Zr<sub>2</sub>RhCu (Amm2); DFT-r2SCAN; states at the Fermi level per eV per atom of its element (Zr 4d) 1.13; states at the Fermi level per eV per atom of its element (Rh 4d) 0.32; states at the Fermi level per eV per atom of its element (Cu 3d) 0.16
MgTi<sub>2</sub>Ta (P4/mmm); DFT-r2SCAN; plasma frequency 3.04 eV; rms Fermi velocity 2.52 ×10⁵ m/s; resistivity times mean free path 14.5 ×10⁻¹⁶ Ω m²; lowest plasma frequency 2.82 eV; highest plasma frequency 3.14 eV; resistivity times mean free path along best axis 13.8 ×10⁻¹⁶ Ω m²
Sm<sub>3</sub>Au<sub>3</sub>Bi<sub>4</sub> (I-43d); r2SCAN+rVV10; mean Bader charge (Sm) 1.63 e; mean Bader charge (Au) -1.13 e; mean Bader charge (Bi) -0.37 e
W<sub>2</sub>Fe<sub>3</sub>Ir<sub>4</sub> (C2/m), 193Ir Mössbauer spectrum; DFT-r2SCAN; mean isomer shift against Ir metal 0.85 mm/s
Tl<sub>9</sub>GdTe<sub>6</sub> (I4/m); r2SCAN+rVV10; net moment 0.4 μB/atom
ScV<sub>5</sub>Ge<sub>5</sub> (C2/m); DFT-r2SCAN; nearest neighbours (V–Ge) 2.45 Å; nearest neighbours (Ge–Ge) 2.49 Å; nearest neighbours (Sc–Ge) 2.65 Å
ordered NiTe<sub>0.5</sub>Se<sub>0.5</sub> (Amm2); DFT-r2SCAN; reflectance (450 nm) 45 %; reflectance (550 nm) 57 %; reflectance (633 nm) 58 %; reflectance (650 nm) 59 %
Ca<sub>2</sub>Pd<sub>3</sub>Ge (R-3m); DFT-r2SCAN; unscreened plasma energy of free electrons 4.22 eV; least unscreened plasma energy over polarisations 3.53 eV; lowest plasmon 10.62 eV; plasmonic quality −ε1/ε2 at 633 nm 0.63; sunlight absorbed by an opaque piece 37 %; daylight through a 10 nm film 35 %
PbPdNpO<sub>6</sub> (P-31c); r2SCAN shifted to the HSE06 gap; theoretical onset above band gap 0.06 eV; onset of direct absorption at 10 per μm 2.64 eV; direct absorption at 589 nm 0.00 per μm; efficiency of an ideal solar cell 0.5 μm thick by direct absorption 14.2 %
Li2Pb2CuB4O10 (C2/c, no. 15); DFT-r2SCAN; nearest neighbours (B–O) 1.34 Å; nearest neighbours (Li–O) 1.87 Å; nearest neighbours (Cu–O) 1.93 Å; nearest neighbours (Pb–O) 2.23 Å
Ti<sub>4</sub>GaP (P4/mcc); DFT-r2SCAN; mean Bader basin volume (Ti) 13.4 Å³; mean Bader basin volume (Ga) 19.9 Å³; mean Bader basin volume (P) 18.9 Å³
ScTi<sub>2</sub>O<sub>5</sub> (Cc); r2SCAN+U; gap slope with pressure -13.9 meV/GPa; theoretical gap slope with log volume 2.59 eV; theoretical least direct gap slope with log volume 2.65 eV; log moment slope with log volume -0.01; hydrostatic bulk modulus 186 GPa
MgMnPdAu (F-43m); DFT-r2SCAN; plasma frequency 5.50 eV; rms Fermi velocity 7.94 ×10⁵ m/s; resistivity times mean free path 13.8 ×10⁻¹⁶ Ω m²
Sn<sub>5</sub>(BF<sub>4</sub>)F<sub>9</sub> (P2<sub>1</sub>/c), 119Sn Mössbauer spectrum; r2SCAN+rVV10; mean isomer shift against CaSnO3 or SnO2 3.68 mm/s
LaPt2SbAs (P4/nmm); DFT-r2SCAN; density 11.3 g/cm³
RhGe2 (C2/m); DFT-r2SCAN; interband ε2 (0.5 eV) 24; interband ε2 (0.75 eV) 27; interband ε2 (1 eV) 25; interband ε2 (1.25 eV) 19; interband ε2 (1.5 eV) 19; interband ε2 (2 eV) 25